compound & space group & theory & Sm–Rh nearest-neighbor distance [Å] \\
\hline
Rh3Sm7 & P6_3mc, hexagonal & DFT (r2SCAN) & 2.84 \\